Computed values

formula  case  method  largest Cl-Hf-N angle [degrees]
gaseous HfCl3(NHtBu)⁺  doublet, cation of: (tert-butylamido)trichlorohafnium  ωB97X-D3(BJ)  109